PBEsol gives V4SiC2S [P-6m2] a bulk elastic modulus of 219 GPa.